PBEsol on r2SCAN geometries predicts that the intrinsic stacking fault on (111) in ZnTe (F-43m) (with 2×10²⁰ free holes per cm³) (remark: not checked against measurements) has a fault energy of 21.8 mJ/m². r2SCAN+rVV10 predicts that Hf0.5Zr0.5O2 in the tetragonal P42/nmc structure with Sr replacing 3.12% of the cations, charge-balanced by vacancies on 1.56% of the O sites (on a (111) polar-phase template at -1% epitaxial strain, in its own energetically favored orientation, one Zr16Hf15SrO63 quasirandom configuration) (remark: this method missed its lab check; the tetragonal cell is distorted, and is tetragonal only on average) has a mean static permittivity (at fixed strain) of 32.2, a static permittivity normal to the film (at fixed strain, with its fourfold axis at about 55° to the film's normal) of 30.1, a lowest principal static permittivity (at fixed strain) of 23.7, a middle principal static permittivity (at fixed strain) of 32.6 and a highest principal static permittivity (at fixed strain) of 40.3. rev-vdW-DF2//PBE0-D3(BJ) predicts that the gas-phase reaction CH3CH2CHCH2 → CH2CHCH2 + CH3 has a reaction enthalpy at 298 K of 301.7 kJ/mol. DFT-PBEsol predicts that Hf0.5Zr0.5O2 in the tetragonal P42/nmc structure with Er replacing 6.25% of the cations, charge-balanced by vacancies on 1.56% of the O sites (on a (001) polar-phase template at -2% epitaxial strain, in its own energetically favored orientation, one Hf15Zr15Er2O63 quasirandom configuration) (remark: not checked against measurements) has a mean optical permittivity of 5.34. r2SCAN+rVV10 predicts that the reaction O-H* + Hf(NMe2)4 → O-Hf(NMe2)3* + HNMe2 (Hf(NMe2)4 = tetrakis(dimethylamido)hafnium) at a full inhibitor layer of acetylacetone (enol) (bound by Hacac + OH* → C5H7O2* + H2O; 2.0 per nm²) on amorphous TiO2 with 4.1 OH per nm² (1.46 nm² cell) (remark: not checked against measurements; one patch of a glass that a learned potential made) has a transition-state energy (relative to the separated reactants) of -0.57 eV, an activation barrier (from the adsorbed state) of 0.65 eV, a shift of the transition-state energy by the inhibitor (inhibited less uninhibited surface, each at its best site) of 1.61 eV, a reaction energy (from the separated reactants to the adsorbed products) of -2.05 eV and a reaction energy (from the separated reactants to the separated products) of -1.43 eV. ωB97X-D3(BJ) gives the transition state of the gas-phase abstraction HfF4 + CH3 → HfF3 + CH3F (doublet path) a Hf-F distance (breaking bond) of 2.08 Å, a Hf-F Mayer bond order (breaking bond) of 0.51, a C-F distance (forming bond) of 1.72 Å and a C-F Mayer bond order (forming bond) of 0.37. PBE0-D3(BJ)//ωB97X-D3(BJ) gives MoH(CO)5 → MoH(CO)4 + CO (gas phase) (remark: not checked against measurements) a bond dissociation energy at 0 K of 1.54 eV. ωB97M-V/SMD//B3LYP-D4 gives the aqueous cleavage of the In-Sb bond of InCl2(H2O)-SbH2 (a cluster model of InSb) by HF (3 further explicit waters, etchant at 1 mol/L, a path on which the metal first binds the new group) (remark: this method missed its lab check; the metal has fewer neighbors than in many solids, so may react far more easily than its film; the metal may hold too few waters; ωB97M-V's barriers on metals are below measured ones) a gas-phase electronic part of the Gibbs energy barrier at 25 °C of 51.3 kJ/mol, a continuum solvation part of the Gibbs energy barrier at 25 °C of -0.1 kJ/mol, a zero-point part of the Gibbs energy barrier at 25 °C of -3.1 kJ/mol, a thermal enthalpy part of the Gibbs energy barrier at 25 °C of 0.5 kJ/mol and an entropic (-TΔS) part of the Gibbs energy barrier at 25 °C of 52.0 kJ/mol. transition-state theory on optB88-vdW//r2SCAN+rVV10 gives the reaction O-H* + Ru(EtCp)(dmpd) → O-Ru(EtCp)* + Hdmpd (Ru(EtCp)(dmpd) = (2,4-dimethylpentadienyl)(ethylcyclopentadienyl)ruthenium) at a full inhibitor layer of bis(dimethylamino)dimethylsilane (bound by SiMe2(NMe2)2 + H* → SiC4H12N* + C2H7N; 0.7 per nm²) on methylated amorphous SiO2 (a model of SiOCH), with 2.8 Si-CH3 and 1.4 OH per nm² (1.45 nm² cell, gas at 10 Pa) (remark: not checked against measurements; from a constrained structure, not a true saddle; one patch of a glass that a learned potential made; the slab may have a lower form; the top may be a constrained point on the way into the layer; with estimated vibrations) a log10 of the net rate per site in s⁻¹, ignoring competing reactions (150 °C) of -13.4, a log10 of the net rate per site in s⁻¹, ignoring competing reactions (250 °C) of -10.4 and a log10 of the net rate per site in s⁻¹, ignoring competing reactions (350 °C) of -8.2. a collision-limit estimate on ωB97M(2)//PBE0-D3(BJ) gives the gas-phase reaction [AlMe2(OEt)]2 → 2 AlMe2(OEt) (remark: not checked against measurements) a log10 of an upper bound on the high-pressure rate constant in s⁻¹ (200 °C) of -5.7, a log10 of an upper bound on the high-pressure rate constant in s⁻¹ (300 °C) of -1.1 and a log10 of an upper bound on the high-pressure rate constant in s⁻¹ (400 °C) of 2.2. DFT-r2SCAN gives a Co atom occupying a Ga lattice site in wurtzite gallium mononitride a distance from the Co atom to its nearest neighbour, N (charge +2) of 1.81 Å, a displacement of the Co atom from the lattice site (charge +2) of 0.02 Å, a distance from the Co atom to its nearest neighbour, N (charge 0) of 1.94 Å, a displacement of the Co atom from the lattice site (charge 0) of 0.01 Å, a distance from the Co atom to its nearest neighbour, N (charge -1) of 1.99 Å and a displacement of the Co atom from the lattice site (charge -1) of 0.00 Å. DFT-r2SCAN gives a freestanding [110]-oriented nanowire, 1.83 nm in diameter, of RhAl (rhodium aluminide) (#221) (84 atoms per unit cell, composition Al42Rh42, T = 300 K, transport along the wire axis, projected onto atomic spheres) (remark: the k-mesh may miscount a channel) a share of the ballistic conductance (on the undercoordinated atoms) of 69.0 %. LAK on r2SCAN geometries gives a Zn atom (bonded to 4 O at 1.88 to 2.20 Å) in amorphous InGaZnO4 (defect-free, quenched sample 5) (remark: such values missed their lab check; a learned potential made the glass) a quadrupole coupling C_Q of ⁶⁷Zn of 33.9 MHz. DFT-PBEsol predicts that randomly located carbon interstitial defects (C_i) in Rh (elemental rhodium) (#225) (concentration of 12.0 per 100 host sites) has a root-mean-square displacement of the atoms from their lattice sites of 0.10 Å, a largest principal strain against the perfect crystal at equal volume (in any cell, uncertain by up to 2 points) of 0.2 % and a mean number of Rh neighbors of an interstitial of 6. ωB97M-V//ωB97X-D3(BJ) gives the gas-phase reaction Hf(CH3O)3Cp + cyclo[OSiH2OSiH2] → Hf(OSiH2OSiH2OCH3)(CH3O)2Cp (second reactant: a molecular model of a siloxane ring of two Si; surface modeled: silica) (remark: not checked against measurements) a transition-state enthalpy at 298 K (relative to the separated reactants, singlet path, step 2 of 2) of -112.6 kJ/mol. r2SCAN molecular dynamics predicts that one impact of a neutral 25 eV Ar atom on F-Si(100)(2×1) with one Si-F bond on each dimer atom (incident along the normal, on a line that passes 1.28 Å from F 1.5 Å above the top and 1.26 Å from Si at the top, slab at 0 K) (remark: one trajectory, not a mean) has a kinetic energy of the atoms that stay (at the run's end, after 416 fs) of 7.01 eV, a gain in potential energy (at the run's end, after 416 fs) of 10.93 eV and an energy carried off by the damping that stands for the surrounding solid (at the run's end, after 416 fs) of 5.34 eV. DD-PBE0 on HSE06 geometries predicts that a P vacancy defect in zincblende gallium monophosphide (#216) (charge 0, spin 1/2, about Cs symmetry, nucleus: P with 4 Ga at 2.35 to 2.39 Å, 4.54 Å from the atom with the most spin, mean of 2 alike) (remark: this charge is never the stable one) has a net spin on the atom (in its Voronoi cell) of 0.026 electrons. r2SCAN + defect scattering theory predicts that interstitial H in Ru (elemental ruthenium) (#194) has a residual resistivity in the dilute limit (averaged over directions) of 0.306 μΩ cm per at.%, a residual resistivity in the dilute limit (along a) of 0.335 μΩ cm per at.% and a residual resistivity in the dilute limit (along c) of 0.250 μΩ cm per at.%. r2SCAN+rVV10 gives the etch step (*NH)2(*O)SiF + HF(g) + NH3(g) → (*NH)(*O)SiF2 + *NH2 + NH3(g) (HF breaking the Si-N back bond, with NH3 as the proton's relay) on amorphous Si2N2O surface with 1.7 NH2/nm², 3.4 OH/nm² and 3.4 NH/nm² (starting coordination of the Si site: 1 F at 1.59 Å + 1 O at 1.64 Å + 2 N at 1.69, 1.71 Å, scissile bond 1.71 Å, A_cell = 1.18 nm²) (remark: one patch of a glass that a learned potential made; one site of one small amorphous model; the surface is metastable, as it has a lower form) a highest occupied level of the slab (before the step, relative to vacuum) of -5.53 eV and a lowest unoccupied level of the slab (before the step, relative to vacuum) of -1.09 eV. DFT-HSE06 predicts that an O vacancy plus added NH near the interface between amorphous HfO2 and the amorphous In2O3 beneath it (d_int = 0.6 Å (in a-In2O3, from interface #1)) (remark: one site in one model; the passivant doesn't stay bonded at the defect; this method missed its lab check) has an isotropic N-14 hyperfine coupling of the atom with the most spin (charge state +3) of 32.3 MHz. one-shot HSE06 on r2SCAN+rVV10 orbitals and geometries predicts that an isolated slab of 8 cation layers cleaved from bulk α-Al2O3 (corundum, R-3c) along the (0001) plane (reference cell for hkl: 4.8 × 4.8 × 13.0 Å, adsorbate loading per face: 1 NH3 per 20 Å²) (remark: not checked against measurements; the lowest empty level may be a vacuum state; sensitive to the arrangement of H; the k-mesh can miss a band edge) has an electron affinity (mean of both faces) of 0.66 eV and a calculated band gap (counting any surface states) of 3.0 eV. LAK ΔSCF on r2SCAN geometries gives a Ga atom (with a share of the trapped electrons; neighbours O at 1.85, 1.88 and 1.98 Å; nearest metal Ga at 2.40 Å; 5.26 Å from the defect) at interstitial H (charge -1; as a hydroxyl; nearest metals Zn at 2.6 Å, In at 2.6 Å, In at 2.7 Å, Ga at 3.0 Å and Ga at 3.1 Å) in non-crystalline In–Ga–Zn oxide with [In]:[Ga]:[Zn] = 1:3:2 (remark: not checked against measurements; a learned potential made the glass; metals trap two of the electrons, and in HSE06 such forms are almost never as stable as charge +1; without the cell's charged background, about 0.2 eV higher per unit of positive charge) a core-level Ga 2p binding-energy shift (relative to its element's mean in the defect-free film) of -0.53 eV. RPBE on rescaled rev-vdW-DF2 geometries gives C in place of one N atom 2.1 Å below the TiN(100) surface (remark: the same calculation in rev-vdW-DF2 missed its lab check on pure metals) a substitution energy (C taken from gaseous CH4 minus 2 H2, N returned to gaseous NH3 minus 3/2 H2) of 1.57 eV and a segregation energy (from the like site 4.3 Å deep, negative if this site is favored) of -0.11 eV. optB88-vdW//rev-vdW-DF2 gives MoBr4(ad) → MoBr3(ad) + Br(ad) on β-Mo2N(001) (Mo/N-terminated) (remark: the same calculation in rev-vdW-DF2 missed its lab check; it probably has a faster way to split; a reactant or product has no intact minimum) an activation barrier from the adsorbed reactant of 0.57 eV and an energy of the transition state relative to the gas-phase reactant of -5.63 eV. r2SCAN+rVV10 gives Sn(NMe2)4 adsorbed on hydroxylated monoclinic HfO2(-111), with 2.3 terminal OH and 2.3 bridging OH per nm² (coverage 0.76 per nm², intact) (remark: at best metastable, as a reacted form is lower in r2SCAN+rVV10) a deformation energy of the surface of 1.07 eV, a deformation energy of the adsorbate of 1.43 eV, an interaction energy of the deformed adsorbate and surface of -4.89 eV and a nonlocal dispersion term of the adsorption energy of -1.10 eV. DFT-r2SCAN gives wurtzite ZnO with 50% Mg on the cation sublattice (film orientation (0001), +1% biaxial strain, single quasi-random Zn24Mg24O48 supercell, mono-domain) (remark: the same calculation in r2SCAN+rVV10 missed its lab check) a piezoelectric constant d33,f of a clamped film (along its normal) of 10.72 pm/V. DFT (LDA) predicts that samarium-doped HfO2 in the polar Pca2_1 phase, Sm on 12.5% of cation sites with compensating V_O on 3.12% of O sites (at zero stress, single quasirandom Hf28Sm4O62 supercell without domain walls, tensor axes: 1 long axis, 3 along P (P = 0 in fluorite)) (remark: not checked against measurements) has a piezoelectric constant e33 of -0.97 C/m², a piezoelectric constant e31 of -0.01 C/m², a piezoelectric constant e32 of -1.01 C/m², a piezoelectric constant e15 of 0.31 C/m² and a piezoelectric constant e24 of 0.78 C/m². rev-vdW-DF2 predicts that the band of the symmetric Hf-Cl stretch of Cl bonded to Hf (one mode per cell) at the reacting site after the step HfCl4 → HfCl3* + Cl* on Cu(111) (clean) (cell covering 0.9 square nanometres) (remark: such values missed their lab check in r2SCAN+rVV10; the product may have lower forms) has a harmonic wavenumber of 354 cm-1. binary-encounter-Bethe (BEB) theory on Hartree-Fock orbitals with an ωB97M-V threshold gives gaseous PdCp (name: (cyclopentadienyl)palladium) (remark: not checked against measurements; Hartree-Fock's electronic state may differ from DFT's; a structure keeps a stray imaginary mode) a total electron-impact ionization cross section at 8 eV of 0.346 Å², a total electron-impact ionization cross section at 10 eV of 1.30 Å², a total electron-impact ionization cross section at 12 eV of 2.21 Å², a total electron-impact ionization cross section at 15 eV of 4.00 Å², a total electron-impact ionization cross section at 20 eV of 7.42 Å² and a total electron-impact ionization cross section at 30 eV of 12.3 Å². transition-state theory on optB88-vdW//r2SCAN+rVV10 gives bis(acetylacetonato)dioxomolybdenum adsorbed on a full inhibitor layer of acetylacetone (enol) (bound by Hacac + NH2* → C5H7O2* + NH3; 3.4 per nm²) on amorphous Si3N4 surface with 4.3 NH2 nm⁻² and 4.3 NH nm⁻² (10 Pa gas pressure, 1.16 nm² cell) (remark: not checked against measurements; crowded by its periodic images; one patch of a glass that a learned potential made; the slab has a lower form; with estimated vibrations) a log10 of the equilibrium fractional coverage by the intact molecule, ignoring reactions (250 °C) of -2.7. r2SCAN+rVV10 predicts that Ti(OMe)4 adsorbed on bare Co(0001) (intact molecule, surface coverage 0.68 nm^-2) has a shortest bond from adsorbate Ti to surface Co of 2.29 Å, a shortest bond from adsorbate O to surface Co of 2.04 Å, a largest change in Ti-O bond length on adsorption of 0.262 Å and a largest change in C-O bond length on adsorption of 0.032 Å. LAK predicts that interstitial-type H defect in an electrode/dielectric/electrode stack of Pt(111) and amorphous ZrO2 (at interface 1, 2.2 Å away from the last atomic plane of the electrode, 9.9×10¹³ cm⁻²) (remark: one site in one model; run without spin) has a number of Bader electrons that the electrode gains from the defect of 0.41 and a Bader charge of the H atom of 0.57 e.